- wittichenite Cu3BiS3: DFT-PBEsol (remark: it relaxed far from the starting structure; the highest of several in any direction) zone-center LO phonon frequency 351 cm-1
- trigonal lithium hexafluorozirconate: RPBE (remark: the highest of several in any direction) zone-center LO phonon frequency 576 cm-1
- hausmannite (manganese(II,III) oxide): PBE0 (remark: the highest of several in any direction) zone-center LO phonon frequency 726 cm-1
- α′-gallium(III) sulfide (Cc, #9): r²SCANh (remark: the highest of several in any direction) zone-center LO phonon frequency 441 cm-1; vs lab value: Ga2S3 (γ, F-43m): zone-centre LO phonon = 10.8 THz, or 360 cm⁻¹ (298 K, infrared reflectivity)
- potassium lead chloride (KPb2Cl5) (P2_1/c, #14): HSEsol (remark: it relaxed far from the starting structure; the highest of several in any direction) zone-center LO phonon frequency 232 cm-1
- aluminum nitride (AlN): revPBE+D3 (remark: the highest of several in any direction) zone-center LO phonon frequency 914 cm-1; vs lab value: zone-centre LO phonon = 917 cm⁻¹
- chalcopyrite zinc germanium phosphide (I-42d, #122): DFT (LDA) (remark: the highest of several in any direction) zone-center LO phonon frequency 399 cm-1
- rock-salt TiN (Fm-3m): BEEF-vdW (remark: the same as its TO mode, since it is a metal in this method) zone-center LO phonon frequency 504 cm-1
- tetragonal YLF: hybrid DFT (HSE06) (remark: the highest of several in any direction) zone-center LO phonon frequency 575 cm-1
- perovskite neodymium gallate: DFT-PBE (remark: the highest of several in any direction) zone-center LO phonon frequency 597 cm-1
- zero-dimensional perovskite tetracesium lead hexabromide: hybrid DFT (HSE06) (remark: the highest of several in any direction) zone-center LO phonon frequency 123 cm-1
- α-antimony telluride: r²SCAN+D3 (remark: the highest of several in any direction) zone-center LO phonon frequency 165 cm-1